Calculated properties

[r²SCAN+D4] trigonal GaSCl [#158]: energy barrier for interlayer sliding = 0.17 meV/Å^2
[optB86b-vdW] orthorhombic GeS [Pnma]: energy barrier for interlayer sliding = 8.65 meV/Å^2, sliding energy barrier (higher value if there are two interlayer gaps) = 8.65 meV/Å^2